PBEsol ΔSCF on r²SCAN+rVV10 geometries gives a Br atom (bonded to Si, and to Ir of the surface; one of 3 alike) of intact adsorbed SiBr4 on bare Ir(111) (coverage 0.98 per nm²) (remark: its lab check passed, but had no case like this; at best metastable, as a reacted form is lower) a Br 3d5/2 binding energy (referenced to the Fermi level, calibrated to one measured line) of 68.78 eV. HSE06 on r²SCAN geometries predicts that a Zn atom (neighbours O at 1.92, 2.00 and 2.12 Å; H at 1.63 Å; nearest metal Ga at 2.93 Å; 1.64 Å from the defect) at an O vacancy with one H 3.8 Å away (charge -1; as H on metal; the missing O was bonded to 1 In, 1 Ga and 2 Zn; the metals nearest to the vacant site are Zn at 1.6 Å, In at 1.6 Å, Zn at 2.1 Å, Zn at 2.4 Å and Ga at 2.9 Å) in a-In–Ga–Zn–O with cation ratio In:Ga:Zn = 1:1:4 (remark: such values missed their lab check; a learned potential made the glass; it may ionize in a larger cell; metals trap two of the electrons, and in HSE06 such forms are almost never as stable as charge +1; the sign means little, as η is near 1) has an electric quadrupole interaction constant C_Q(⁶⁷Zn) of 24.5 MHz and an EFG asymmetry parameter η of 0.91. DFT-HSE06 predicts that Ir replacing Ti (Ir_Ti) in rhombohedral TiBaO3 (remark: a charge may not be stable) has a 300 K emission peak width (FWHM) for capture of a CBM electron by the 0 charge state of 0.64 eV. HSE06//r²SCAN+rVV10 gives the removal of one surface atom as GeCl(g) on germanium (100)-(2×1) with a single hydrogen on each dimer atom, after 0.8 H per nm² are replaced by chlorine (1.28 nm² cell) (remark: not checked against measurements; an upper bound) a removal energy of the most easily removed site found, with surface species providing any ligands of 4.89 eV. r²SCAN with semicore states gives a Ga atom (bonded to 5 O at 1.89 to 2.08 Å) in Ga2O3 (amorphous) (defect-free, quenched sample 5) (remark: such values missed their lab check; a learned potential made the glass) a ⁷¹Ga QCC (C_Q) of -17.7 MHz. HSE06 ΔSCF on r²SCAN+rVV10 geometries predicts that a surface Zr atom (bonded to 6 O, and to C of the adsorbate; 1.6 Å below the adsorbate-free surface's top heavy atom) beside intact adsorbed hexafluorobutadiene on hydroxylated m-ZrO2(-111) at a bridging OH coverage of 4.5 nm⁻² (coverage 0.75 per nm²) (remark: its lab check passed, but had no case like this; less sure for a transition metal in a compound) has a Zr 3d5/2 binding energy shift relative to the substrate peak of -0.47 eV. rev-vdW-DF2 on r²SCAN+rVV10 geometries gives one triplet O2 molecule in amorphous phase of As2Se3 (at one cell's bottleneck, centred 1.57 Å from the nearest atom of the undisturbed glass, closest contact O to As 2.91 Å) (remark: not checked against measurements; a learned potential made the glass; the search can miss sites where the gas takes an electron or reacts; one of the path's saddles is unconfirmed, so the barrier may be too low) a permeation activation energy EP (maximum along the most favorable pathway through the glass, measured from the free gas) of 0.56 eV and an activation energy for diffusion, from the most stable site to the top of the easiest path through the glass of 0.79 eV. ωB97M-V/C-PCM//B3LYP-D4 predicts that the aqueous cleavage of the Si-C bond of Si(OH)3-CH2Si(OH)3 (a cluster model of SiC or SiCO) by water (3 further explicit waters, in pure water, associative path) (remark: this method missed its lab check; the change with temperature is unreliable) has a log10 k (Eyring, per bond, k in s⁻¹, 80 °C, pure water) of -14.9 and a log10 k (Eyring, per bond, k in s⁻¹, 160 °C, pure water) of -11.6. transition-state theory on PBEsol with r²SCAN+rVV10's prefactor gives a single Co adatom on Mo(110) with Ir in a quarter of its top layer (remark: not checked against measurements; the added element's arrangement is assumed) a single-path hopping rate in the most favourable direction at 25 °C of 18 s⁻¹, a single-path hopping rate in the most favourable direction at 100 °C of 3600 s⁻¹, a single-path hopping rate in the most favourable direction at 250 °C of 1.5e+06 s⁻¹ and a single-path hopping rate in the most favourable direction at 400 °C of 4.4e+07 s⁻¹. PBEsol ΔSCF on r²SCAN geometries predicts that the Y-La pair (Y_Hf–La_Zr) in ZrHfO4 (Pc) (polar orthorhombic phase, Hf and Zr in alternate (001) planes, charge 0, atom: Y with 7 O at 2.20 to 2.34 Å, part of the defect) (remark: such values missed their lab check, which had only other elements) has an Y 3d binding energy minus that of yttrium substituting for hafnium in charge state -1 of 0.20 eV. optB88-vdW//rev-vdW-DF2 gives the reaction CH2CO* → CH2C* + O* on Rh(100) (remark: the same calculation in rev-vdW-DF2 missed its lab check) an activation barrier relative to the adsorbed reactant of 1.16 eV and a TS energy vs. gas-phase reactant of -1.05 eV. DFT (LDA) gives HfO2 in the tetragonal P42/nmc structure with Y replacing 3.12% of the cations and F replacing 1.56% of the anions (stress-free, one quasi-random Hf31YO63F cell) (remark: the same calculation in r2SCAN+rVV10 missed its lab check; linear only in small fields; functionals disagree widely) a mean static relative permittivity at constant strain of 58.5, a lowest principal static dielectric constant at constant strain of 18.5, an intermediate principal clamped static permittivity ε^S of 72.4 and a maximum principal static dielectric constant, strain-clamped of 84.5.